Calculated properties

With r2SCAN, we obtain for B<sub>2</sub>Mo<sub>3</sub>O<sub>12</sub> (P31m) a density of 3.35 g/cm³, an energy above competing phases of 64 meV/atom and a cohesive energy of 5.87 eV/atom.
With r2SCAN, we obtain for BeCN<sub>2</sub> (Cmc2<sub>1</sub>) a density of 2.70 g/cm³ and a cohesive energy of 5.84 eV/atom.